Computed values

monoclinic Ag$_{2}$I$_{4}$BrCl (space group Pm)
functional: GGA-PBEsol
hole conductivity effective mass (directional harmonic mean): 0.905 m₀

rhombohedral Al$_{3}$B$_{4}$N$_{7}$ (space group R3m), uniaxially strained by +1% along [11-20]
functional: GGA-PBEsol
hole conductivity effective mass (directional harmonic mean): 1.023 m₀
strain energy E$_{s}$: 0.923 meV per atom
σ (uniaxial, tension positive): 3.917 GPa